DFT results

Compound, Case, Method, Remark, Result
amorphous In-Ga-O with In:Ga = 3:1, "Ga atom (bonded to 4 O; 3.29 Å from the defect) at an O vacancy holding one H (charge -1; as H on metal; the missing O was bonded to 3 In and 1 Ga; nearest metals In at 1.9 Å, In at 2.0 Å, Ga at 2.1 Å, In at 2.7 Å and Ga at 3.7 Å)", r2SCAN meta-GGA, "such values missed their lab check; a learned potential made the glass; it may ionize in a larger cell; metals trap two of the electrons, and in HSE06 such forms are almost never as stable as charge +1", C_Q (e²qQ/h) of ⁷¹Ga 21.6 MHz; asymmetry parameter of the nuclear quadrupole interaction 0.84
a-Ga₂O₃, "Ga atom (bonded to 4 O; 3.73 Å from the defect) at an O vacancy with one H 3.0 Å away (charge -1; as H on metal; the missing O was bonded to 3 Ga; the metals nearest to the vacant site are Ga at 1.5 Å, Ga at 1.8 Å, Ga at 2.3 Å, Ga at 3.2 Å and Ga at 3.5 Å)", HSE06 on r2SCAN geometries, such values missed their lab check; a learned potential made the glass; metals trap two of the electrons, C_Q (e²qQ/h) of ⁷¹Ga -23.5 MHz
"amorphous mixed oxide of indium, gallium and zinc in the atomic proportions 2:1:3", "Ga atom (bonded to 4 O; 2.91 Å from the defect) at interstitial H (charge +1; as a hydroxyl; nearest metals Ga at 2.2 Å, Zn at 2.4 Å, Zn at 2.6 Å, Ga at 2.9 Å and In at 2.9 Å)", r2SCAN meta-GGA, such values missed their lab check; a learned potential made the glass, C_Q (e²qQ/h) of ⁷¹Ga 16.0 MHz; asymmetry parameter of the nuclear quadrupole interaction 0.55
amorphous Ga-Zn-O with Ga:Zn = 2:1, "Ga atom (bonded to 5 O; to 4 O without the defect; 2.50 Å from the defect) at interstitial H (charge +1; as a hydroxyl; nearest metals Ga at 2.3 Å, Zn at 2.4 Å, Ga at 2.5 Å, Ga at 2.5 Å and Zn at 2.6 Å)", r2SCAN meta-GGA, such values missed their lab check; a learned potential made the glass, C_Q (e²qQ/h) of ⁷¹Ga -15.4 MHz; asymmetry parameter of the nuclear quadrupole interaction 0.60
"amorphous mixed oxide of indium, gallium and zinc in the atomic proportions 1:4:1", "Ga atom (bonded to 4 O at 1.83 to 1.91 Å), quenched, defect-free, sample ID 5", HSE06 on r2SCAN geometries, "such values missed their lab check; a learned potential made the glass; the sign means little, as η is near 1", C_Q (e²qQ/h) of ⁷¹Ga -16.1 MHz
amorphous Ga-Zn-O with Ga:Zn = 5:1, "Ga atom (bonded to 4 O; 2.94 Å from the defect) at an O vacancy with one H 2.4 Å away (charge -1; as H on metal; the missing O was bonded to 2 Ga and 1 Zn; the metals nearest to the vacant site are Ga at 1.5 Å, Zn at 1.7 Å, Ga at 2.1 Å, Ga at 2.6 Å and Ga at 2.9 Å)", HSE06 on r2SCAN geometries, such values missed their lab check; a learned potential made the glass; metals trap two of the electrons, C_Q (e²qQ/h) of ⁷¹Ga -21.6 MHz
amorphous In-Ga-O with In:Ga = 1:5, "Ga atom (bonded to 4 O; 3.22 Å from the defect) at an O vacancy (charge +2; the missing O was bonded to 3 Ga; nearest metals Ga at 2.2 Å, Ga at 2.6 Å, Ga at 2.9 Å, Ga at 3.1 Å and Ga at 3.1 Å)", r2SCAN meta-GGA, such values missed their lab check; a learned potential made the glass, C_Q (e²qQ/h) of ⁷¹Ga 15.6 MHz; asymmetry parameter of the nuclear quadrupole interaction 0.51
amorphous In-Ga-O with In:Ga = 1:1, "Ga atom (bonded to 4 O; 3.89 Å from the defect) at an O vacancy holding one H (charge +1; as H on metal; the missing O was bonded to 3 In and 1 Ga; nearest metals Ga at 1.9 Å, In at 2.3 Å, In at 2.6 Å, In at 2.7 Å and Ga at 3.6 Å)", HSE06 on r2SCAN geometries, such values missed their lab check; a learned potential made the glass, C_Q (e²qQ/h) of ⁷¹Ga 20.6 MHz
amorphous In-Ga-Zn oxide (In:Ga:Zn = 2:3:1), "Ga atom (bonded to 4 O; 3.25 Å from the defect) at an O vacancy with one H 3.0 Å away (charge -1; as H on metal; the missing O was bonded to 2 Ga and 1 Zn; the metals nearest to the vacant site are Zn at 1.8 Å, In at 2.0 Å, In at 2.5 Å, Ga at 3.3 Å and Ga at 3.5 Å)", r2SCAN meta-GGA, "such values missed their lab check; a learned potential made the glass; metals trap two of the electrons, and in HSE06 such forms are almost never as stable as charge +1; includes a lasting rearrangement of the glass", C_Q (e²qQ/h) of ⁷¹Ga 20.1 MHz; asymmetry parameter of the nuclear quadrupole interaction 0.69
"amorphous mixed oxide of indium, gallium and zinc in the atomic proportions 1:3:6", "Ga atom (bonded to 4 O; 2.87 Å from the defect) at an O vacancy holding one H (charge +1; as H on metal; the missing O was bonded to 1 Ga and 3 Zn; nearest metals Zn at 1.7 Å, Zn at 2.1 Å, Ga at 2.7 Å, Zn at 2.7 Å and Ga at 3.5 Å)", LAK on r2SCAN geometries, such values missed their lab check; a learned potential made the glass, C_Q (e²qQ/h) of ⁷¹Ga 12.9 MHz
amorphous In-Ga-O with In:Ga = 1:2, "Ga atom (bonded to 5 O; 3.59 Å from the defect) at an O vacancy holding one H (charge -1; as H on metal; the missing O was bonded to 1 In and 2 Ga; nearest metals Ga at 1.8 Å, In at 2.1 Å, Ga at 2.4 Å, In at 3.0 Å and Ga at 3.6 Å)", LAK on r2SCAN geometries, "such values missed their lab check; a learned potential made the glass; it may ionize in a larger cell; metals trap two of the electrons, and in HSE06 such forms are almost never as stable as charge +1", C_Q (e²qQ/h) of ⁷¹Ga 11.1 MHz
amorphous Ga-Zn-O with Ga:Zn = 1:2, "Ga atom (with a share of the trapped electrons; neighbours O at 1.90, 1.96 and 1.97 Å; nearest metal Zn at 2.38 Å; 2.71 Å from the defect) at an O vacancy holding one H (charge -1; as H on metal; the missing O was bonded to 1 Ga and 2 Zn; nearest metals Zn at 1.3 Å, Zn at 2.0 Å, Ga at 2.7 Å, Ga at 3.2 Å and Ga at 3.4 Å)", LAK on r2SCAN geometries, "such values missed their lab check; a learned potential made the glass; metals trap two of the electrons, and in HSE06 such forms are almost never as stable as charge +1; the sign means little, as η is near 1", C_Q (e²qQ/h) of ⁷¹Ga -21.9 MHz; asymmetry parameter of the nuclear quadrupole interaction 0.94
"amorphous mixed oxide of indium, gallium and zinc in the atomic proportions 1:2:1", "Ga atom (bonded to 4 O; 3.33 Å from the defect) at interstitial H (charge -1; as a hydroxyl; nearest metals Ga at 2.4 Å, Ga at 2.5 Å, In at 3.1 Å, Ga at 3.3 Å and Ga at 3.3 Å)", LAK on r2SCAN geometries, "such values missed their lab check; a learned potential made the glass; metals trap two of the electrons, and in HSE06 such forms are almost never as stable as charge +1; includes a lasting rearrangement of the glass", C_Q (e²qQ/h) of ⁷¹Ga 16.7 MHz
amorphous In-Ga-Zn oxide (In:Ga:Zn = 3:2:1), "Ga atom (bonded to 4 O at 1.83 to 1.92 Å), defect-free, quenched sample 8", HSE06 on r2SCAN geometries, such values missed their lab check; a learned potential made the glass, C_Q (e²qQ/h) of ⁷¹Ga 19.7 MHz
"amorphous mixed oxide of indium, gallium and zinc in the atomic proportions 1:3:2", "Ga atom (bonded to 5 O at 1.85 to 1.98 Å), quenched, defect-free, sample ID 8", HSE06 on r2SCAN geometries, such values missed their lab check; a learned potential made the glass, C_Q (e²qQ/h) of ⁷¹Ga 6.9 MHz
amorphous In-Ga-O with In:Ga = 2:1, "Ga atom (bonded to 5 O; to 4 O without the defect; 2.50 Å from the defect) at interstitial H (charge -1; as a hydroxyl; nearest metals Ga at 2.5 Å, In at 2.5 Å, In at 2.9 Å, In at 2.9 Å and Ga at 2.9 Å)", LAK on r2SCAN geometries, "such values missed their lab check; a learned potential made the glass; metals trap two of the electrons, and in HSE06 such forms are almost never as stable as charge +1; includes a lasting rearrangement of the glass", C_Q (e²qQ/h) of ⁷¹Ga 11.1 MHz
"amorphous mixed oxide of indium, gallium and zinc in the atomic proportions 4:1:1", "Ga atom (bonded to 4 O; 3.73 Å from the defect) at an O vacancy (charge +2; the missing O was bonded to 2 In and 1 Ga; nearest metals In at 2.0 Å, Ga at 2.1 Å, In at 2.7 Å, Zn at 3.1 Å and Ga at 3.1 Å)", LAK on r2SCAN geometries, such values missed their lab check; a learned potential made the glass, C_Q (e²qQ/h) of ⁷¹Ga -16.6 MHz
"amorphous mixed oxide of indium, gallium and zinc in the atomic proportions 3:1:2", "Ga atom (bonded to 5 O; to 4 O without the defect; 2.29 Å from the defect) at interstitial H (charge +1; as a hydroxyl; nearest metals Ga at 2.3 Å, In at 2.7 Å, In at 2.7 Å, In at 2.9 Å and In at 2.9 Å)", LAK on r2SCAN geometries, such values missed their lab check; a learned potential made the glass; includes a lasting rearrangement of the glass, C_Q (e²qQ/h) of ⁷¹Ga -8.8 MHz
amorphous Ga-Zn-O with Ga:Zn = 1:1, "Ga atom (bonded to 5 O; to 4 O without the defect; 3.21 Å from the defect) at interstitial H (charge -1; as H on metal; nearest metals Ga at 1.5 Å, Zn at 2.8 Å, Zn at 2.9 Å, Ga at 3.1 Å and Ga at 3.2 Å)", HSE06 on r2SCAN geometries, such values missed their lab check; a learned potential made the glass; usually not the lowest form at this charge, C_Q (e²qQ/h) of ⁷¹Ga -16.3 MHz
amorphous InGaZnO4 of low density (4.75 g/cm³), "Ga atom (bonded to 4 O; 3.23 Å from the defect) at an O vacancy holding one H (charge -1; as H on metal; the missing O was bonded to 2 In, 1 Ga and 1 Zn; nearest metals In at 1.7 Å, Ga at 2.0 Å, In at 2.4 Å, Zn at 2.7 Å and Zn at 3.4 Å)", HSE06 on r2SCAN geometries, "such values missed their lab check; a learned potential made the glass; it may ionize in a larger cell; metals trap two of the electrons, and in HSE06 such forms are almost never as stable as charge +1", C_Q (e²qQ/h) of ⁷¹Ga -20.1 MHz
amorphous In-Ga-Zn oxide (In:Ga:Zn = 1:1:4), "Ga atom (bonded to 4 O; 3.84 Å from the defect) at an O vacancy with one H 3.6 Å away (charge -1; as H on metal; the missing O was bonded to 2 In and 2 Zn; the metals nearest to the vacant site are In at 1.8 Å, In at 2.1 Å, Zn at 2.3 Å, Zn at 2.4 Å and In at 3.5 Å)", LAK on r2SCAN geometries, "such values missed their lab check; a learned potential made the glass; it may ionize in a larger cell; metals trap two of the electrons, and in HSE06 such forms are almost never as stable as charge +1", C_Q (e²qQ/h) of ⁷¹Ga 18.1 MHz